Q: What does r²SCAN on HSE06 geometries give for a complex of zirconium on the silicon site and interstitial oxygen (Zr<sub>Si</sub>–O<sub>i</sub>) in alpha-quartz silicon dioxide (charge +1, spin 1/2, about C1 symmetry, nucleus: Si with 4 O at 1.59 to 1.71 Å, 2.52 Å from the atom with the most spin) (remark: the isotropic part lacks core polarization)?
A: The Fermi-contact hyperfine coupling a for silicon-29 is 10.2 MHz and the anisotropic HF interaction constant b for ²⁹Si (defined by A∥ = a + 2b) is -1.46 MHz.

Q: What does r²SCAN on HSE06 geometries give for a complex of sulfur on the carbon site and vanadium on the silicon site in 4H-carborundum (4H polytype, charge 0, spin 3/2, on the quasi-cubic site of C and the quasi-cubic site of Si, about Cs symmetry, nucleus: Si with 4 C at 1.83 to 1.93 Å, 2.71 Å from the atom with the most spin, mean of 2 alike) (remark: the isotropic part lacks core polarization)?
A: The Fermi-contact hyperfine coupling a for silicon-29 is -8.96 MHz and the anisotropic HF interaction constant b for ²⁹Si (defined by A∥ = a + 2b) is -0.41 MHz.

Q: What does hybrid DFT (HSE06) give for a complex of a substitutional indium impurity and a substitutional selenium impurity (In<sub>Si</sub>–Se<sub>Si</sub>) in elemental silicon (charge 0, spin 1/2, about C3v symmetry, nucleus: Si with 4 Si at 2.35 to 2.36 Å, 5.82 Å from the atom with the most spin, mean of 6 alike) (remark: probably depends on the cell's size; the isotropic part lacks core polarization)?
A: The Fermi-contact hyperfine coupling a for silicon-29 is -19.6 MHz and the anisotropic HF interaction constant b for ²⁹Si (defined by A∥ = a + 2b) is -0.56 MHz.

Task: estimate the hybrid DFT (HSE06) result for sulfur on the silicon site (S<sub>Si</sub>) in zinc-blende SiGe (an ordered alloy, charge +1, spin 1/2, about Td symmetry, nucleus: Si with 4 Ge at 2.39 to 2.41 Å, 2.39 Å from the atom with the most spin, mean of 12 alike) (remark: the isotropic part lacks core polarization).
Answer: Fermi-contact hyperfine coupling a for silicon-29 4.00 MHz and anisotropic HF interaction constant b for ²⁹Si (defined by A∥ = a + 2b) 0.24 MHz

Task: estimate the PBEsol on HSE06 geometries result for a complex of magnesium on the silicon site and silicon on the nitrogen site (Mg<sub>Si</sub>–Si<sub>N</sub>) in β-trisilicon tetranitride (charge -2, spin 1/2, on the N site with 3 Si at a mean 1.74 Å, about Cs symmetry, nucleus: Si with 4 N at 1.75 to 1.76 Å, 2.83 Å from the atom with the most spin) (remark: the isotropic part lacks core polarization).
Answer: Fermi-contact hyperfine coupling a for silicon-29 5.66 MHz and anisotropic HF interaction constant b for ²⁹Si (defined by A∥ = a + 2b) -1.54 MHz

Task: estimate the PBEsol on HSE06 geometries result for a complex of scandium on the hafnium site and silicon on the hafnium site (Sc<sub>Hf</sub>–Si<sub>Hf</sub>) in monoclinic hafnium dioxide (charge 0, spin 1/2, about C1 symmetry, nucleus: Si with 5 O at 1.67 to 1.84 Å, part of the defect, 1.73 Å from the atom with the most spin) (remark: a lower, rearranged state exists; the isotropic part lacks core polarization).
Answer: Fermi-contact hyperfine coupling a for silicon-29 17.9 MHz and anisotropic HF interaction constant b for ²⁹Si (defined by A∥ = a + 2b) -0.47 MHz

Task: estimate the PBEsol on HSE06 geometries result for a complex of fluorine on the oxygen site and fluorine on the oxygen site (F<sub>O</sub>–F<sub>O</sub>) in disilicon dinitride oxide in Cmc2<sub>1</sub> (charge -1, spin 1/2, about Cs symmetry, nucleus: Si with 3 N at 1.74 to 1.77 Å, 2.94 Å from the atom with the most spin, mean of 2 alike) (remark: this charge is never the stable one; the isotropic part lacks core polarization).
Answer: Fermi-contact hyperfine coupling a for silicon-29 -12.5 MHz and anisotropic HF interaction constant b for ²⁹Si (defined by A∥ = a + 2b) -1.01 MHz

Q: What does PBEsol on HSE06 geometries give for a complex of silicon on the hafnium site and silicon on the hafnium site (Si<sub>Hf</sub>–Si<sub>Hf</sub>) in hafnon (hafnium orthosilicate) (charge -1, spin 1/2, about C1 symmetry, nucleus: Si with 4 O at 1.67 to 2.07 Å, part of the defect and with the most spin) (remark: this charge is never the stable one; the isotropic part lacks core polarization)?
A: The Fermi-contact hyperfine coupling a for silicon-29 is -1579 MHz and the anisotropic HF interaction constant b for ²⁹Si (defined by A∥ = a + 2b) is -50.9 MHz.